## Ni(CH2CHCH2)2 adsorbed on Si-terminated NiSi2(111) precovered with 5.2 CH3 per nm², 1.15 nm² cell
rev-vdW-DF2 results
shortest interfacial Ni–Si bond, adsorbate Ni to surface Si: 2.27 Å
shortest interfacial C–Si bond, adsorbate C to surface Si: 1.91 Å
longest Ni–C bond in the adsorbed species: 2.16 Å
largest C-C bond length inside the adsorbate: 1.50 Å